r2SCAN run on titanium diboride (TiB2) (P6/mmm), interstitial Co (Co_i) diffusion finished: Bader atomic charge of cobalt in the transition-state configuration = -0.49 e, magnetic moment of Co at the transition state = 0.0 μB, relaxation volume ΔV_rel at the transition state = 15.7 Å³, nearest cobalt-boron distance at the transition state = 1.88 Å, nearest cobalt-titanium distance at the transition state = 1.92 Å
RPBE//r2SCAN+rVV10 run on fluorine-passivated Si(100)-2×1 surface with one fluorine atom on each dimer atom, etch step (*Ge)2(*GeF)SiF + HF(g) → (*Ge)(*GeF)SiF2 + *GeH (HF breaking the Si-Ge back bond; Ge in place of three of the site's Si neighbours), in-plane cell area of 1.18 nm² (remark: not checked against measurements) finished: reactant adsorption energy (negative if bound) = 0.00 eV, ΔE (separated reactants → product) = -0.19 eV
r2SCAN run on Ti impurity at the coincidence interface of (110)-oriented Mo and (0001)-oriented Ru, area per solute 1.05 nm², surface cell ratio 15:16, relative rotation 24.7°, residual Ru strain 3% / 0.9% (remark: not checked against measurements; an idealized interface, with no sites tried inside the Ru) finished: min E_seg vs. substitutional solute in bulk Mo (E_seg < 0: segregation favored) = -0.11 eV
PBEsol run on the Σ77 (8-23)[11-2] symmetric tilt grain boundary in CsCl-type RuAl (remark: not checked against measurements) finished: work of separation into two free surfaces = 4.02 J/m²
RPA@PBEsol//r2SCAN+rVV10 run on Si(CH3)3Cl/TiN(100) (clean surface), associative (non-dissociative) adsorption at 0.86 nm⁻² (remark: not checked against measurements; at best metastable, as a reacted form is lower in r2SCAN+rVV10) finished: adsorption energy E_ads (negative = exothermic) = -0.50 eV
ωB97M-V//ωB97X-D3(BJ) run on gas-phase dissociation GaMe3⁻ → GaMe2 + CH3⁻ (remark: not checked against measurements; the ion is at best metastable) finished: dissociation energy D_0 = 2.98 eV
harmonic transition-state theory on rev-vdW-DF2 run on the reaction CH3CH* → CH3C* + H* on Si-terminated Mo5Si3(110) (remark: this method missed its lab check on barriers) finished: log10(k1/s⁻¹), forward step, T = 200 °C = 8.2, log10(k1/s⁻¹), forward step, T = 300 °C = 9.1, log10(k1/s⁻¹), forward step, T = 400 °C = 9.7, log10 of the reverse rate constant in s⁻¹ at 300 °C, per site at unit coverages = 4.9
r2SCAN on r2SCAN+rVV10 geometries run on bare (111)-oriented rhodium surface, C atom (bonded to 3 H and Si; one of 2 alike) of intact adsorbed SiMe2(NMe2)2, at a coverage of 1.01/nm² finished: ground-state Bader charge of C = -0.84 e, CLS_max − CLS_min for C 1s over like atoms (initial state) = 0.16 eV